When the band of the Hf-Cl stretch of Cl bonded to Hf (the higher in wavenumber of 2 such; one mode per cell) at the reacting site after the step Ta-O-H* + HfCl4 → Ta-O-HfCl3* + HCl (earlier: TaCl5 binds at O-H and loses Cl as HCl, then H2O replaces the grafted group's Cl with OH, releasing HCl (four times)) on α-cristobalite SiO2(101) with 4.9 single silanols per nm² (1.6 nm² cell) is calculated with r2SCAN+rVV10 (remark: such values missed their lab check in r2SCAN+rVV10; the product may have lower forms; less sure, as it couples to atoms that were held), the harmonic vibrational wavenumber ν̃ is 383 cm^-1 and the harmonic band position after H → D exchange is 380 cm^-1.
We ran LAK on r2SCAN geometries on an O atom (bonded to 3 Ga; 2.71 Å from the defect) at interstitial H (charge +1; as a hydroxyl; nearest metals Ga at 2.5 Å, Ga at 2.6 Å, In at 2.8 Å, Ga at 2.8 Å and In at 2.9 Å) in amorphous In-Ga oxide (In:Ga = 1:5) (remark: such values missed their lab check; a learned potential made the glass) and found that its nuclear quadrupole coupling constant C_Q of ¹⁷O is 5.30 MHz.